| Crystal | System | Theory | Remark | Result |
|---|---|---|---|---|
| gas-phase protonolysis CpNi(NO) + CH3OH → Ni(CH3O)(NO) + CpH | - | transition-state theory with Eckart tunneling on PW6B95-D3(BJ)//ωB97X-D3(BJ) | the same calculation in ωB97M-V missed its lab check on rates; spin-contaminated | log10(k_∞/cm³ molecule⁻¹ s⁻¹) at 100 °C -29.6; log10(k_∞/cm³ molecule⁻¹ s⁻¹) at 200 °C -26.1; log10(k_∞/cm³ molecule⁻¹ s⁻¹) at 300 °C -23.8; log10(k_∞/cm³ molecule⁻¹ s⁻¹) at 400 °C -22.2 |
| clean (111) surface of copper | band of the symmetric C-H stretch of CH3 bonded to N (2 modes per cell) at the reacting site after the step SiMe3(NMe2) → SiMe3* + NMe2*, 0.9 nm² cell | rev-vdW-DF2 | not checked against measurements; the product may have lower forms | out-of-plane IR intensity per cell 4.8 km/mol |
| surface dissociation step SiH2I* + * → SiHI* + H* on Co/Si-terminated CoSi2(110) | - | harmonic transition-state theory on RPBE//rev-vdW-DF2 | - | base-10 logarithm of the forward reaction rate constant in s⁻¹ at 200 °C 11.5; base-10 logarithm of the forward reaction rate constant in s⁻¹ at 300 °C 11.8; base-10 logarithm of the forward reaction rate constant in s⁻¹ at 400 °C 11.9; common logarithm of the rate constant of the back reaction in s⁻¹ per site, at 300 °C and unit coverages 12.8 |
| Si-N bond scission by aqueous HF in Si(OH)3-NHSiH3 (a model cluster for Si3N4) | 6 further explicit waters, etchant at 1 mol/L, associative path | PBE0-D3(BJ)/SMD//B3LYP-D4 | this method missed its lab check; ωB97M-V's Si-N barriers are far below those from measured etch rates | free energy of activation ΔG_act (25 °C, max. rise from reactants or any prior minimum) 52.8 kJ mol⁻¹; log10 of the reaction rate per bond in 1/s from the Eyring equation at 25 °C with 1 M etchant 3.5 |
| gas-phase conversion of Hf(CH3O)4 to Hf(CH3O)3(PH2) via protonolysis by PH3 with release of CH3OH | - | PW6B95-D3(BJ)//ωB97X-D3(BJ) | the same calculation in ωB97M-V missed its lab check on activation energies; the saddle lies below the separated products | enthalpy of activation at 298 K (singlet pathway, from separated reactants) 103.0 kJ mol⁻¹ |
| alpha-Al2O3 | aluminum-site calcium (CaAl), charge +1, spin 1, about C1 symmetry, nucleus: Al with 6 O at 1.85 to 1.97 Å, 1.87 Å from the atom with the most spin | DD-PBE0 on HSE06 geometries | - | quadrupole coupling constant C_Q(²⁷Al) 1.14 MHz; Voronoi atomic spin population ρ -0.004 electrons |
| SiH3CH3* → SiH2CH3* + H* step on Si-terminated t-MoSi2(112) at a (CH3)3CN precoverage of 2.4 nm⁻² | 1.65 nm² cell | harmonic transition-state theory on rev-vdW-DF2 | this method missed its lab check on clean surfaces' barriers | base-10 logarithm of the forward reaction rate constant in s⁻¹ at 200 °C -1.2; base-10 logarithm of the forward reaction rate constant in s⁻¹ at 300 °C 0.8; base-10 logarithm of the forward reaction rate constant in s⁻¹ at 400 °C 2.3; common logarithm of the rate constant of the back reaction in s⁻¹ per site, at 300 °C and unit coverages -2.5; log10 of the reactive uptake coefficient at 300 °C, excluding site blocking by the layer -11.7 |
| low-cristobalite SiO2(101) carrying 4.9 single (Q³) SiOH groups per 100 Å² | reaction Al-O-H* + Zr(NMe2)4 → Al-O-Zr(NMe2)3* + HNMe2 (next cycle's ligand exchange; following O-H* + AlMe3 → O-AlMe2* + CH4 and then O-AlMe2* + H2O → O-AlMe(OH)* + CH4 and then O-AlMe(OH)* + H2O → O-Al(OH)2* + CH4; the grafted Al is bonded to one O and one OH of the surface), 1.63 nm² cell | r2SCAN+rVV10 | other bonds change too; the starting surface has a lower form | new Zr-O bond length in the product 1.93 Å |